DFT results

- tetragonal O6 Pb2 Ta1 Y1 (P4/mmm, No. 123), P = 12 GPa: HSE06@PBE computed band gap 3.16 eV
- tetragonal Al1 Cu1 Mn6 (P4/mmm, No. 123): MACE-MPA-0 (machine-learned potential) lowest optical phonon at the zone centre (negative if imaginary) 117.3 cm⁻¹
- 2H-PbI2 (P-3m1), +1.5% biaxial strain in the (0001) plane: DFT-LDA computed band gap 2.00 eV [experiment: unstrained PbI2 (P-3m1): band gap = 2.5 eV]
- Hf2ZrMoN4 (P3m1), +0.8% uniaxial strain along [11-20]: PET-OMAD-S (machine-learned potential) volume 11.4 Å³/atom